Calculated properties

Compound, Space group, Method, Result
monoclinic P6Sr3Th2Zr, "C2/m, no. 12", r2SCAN+rVV10, Zr–P nearest-neighbor distance 2.75 Å; Th–P nearest-neighbor distance 2.89 Å; Sr–P nearest-neighbor distance 3.05 Å
hexagonal Ge2IrLa3Sn3, "P-62m, no. 189", DFT (r2SCAN), Ir–Sn nearest-neighbor distance 2.84 Å; Sn–Ge nearest-neighbor distance 3.04 Å; La–Ir nearest-neighbor distance 3.13 Å
monoclinic O6RhRuYb2, "C2/m, no. 12", DFT (r2SCAN), Ru–O nearest-neighbor distance 1.98 Å; Rh–O nearest-neighbor distance 2.02 Å; Yb–O nearest-neighbor distance 2.22 Å
tetragonal GePd3, "I4/mcm, no. 140", DFT (r2SCAN), Pd–Ge nearest-neighbor distance 2.48 Å
Pd12Ag6Se, R-3, DFT (r2SCAN), minimum Pd–Pd interatomic distance 2.78 Å; Pd–Ag nearest-neighbor distance 2.79 Å; Pd–Se nearest-neighbor distance 2.79 Å
triclinic AsNi2O6Zn, "P1, no. 1", r2SCAN+U, As–O nearest-neighbor distance 1.78 Å; Ni–O nearest-neighbor distance 1.89 Å; Zn–O nearest-neighbor distance 1.95 Å
Pd8Au2P, Immm, DFT (r2SCAN), Pd–P nearest-neighbor distance 2.23 Å; minimum Pd–Pd interatomic distance 2.77 Å; Pd–Au nearest-neighbor distance 2.78 Å
rhombohedral BrHIPa, "R3m, no. 160", r2SCAN+rVV10, Pa–H nearest-neighbor distance 2.26 Å; Pa–Br nearest-neighbor distance 3.04 Å; H–I nearest-neighbor distance 3.18 Å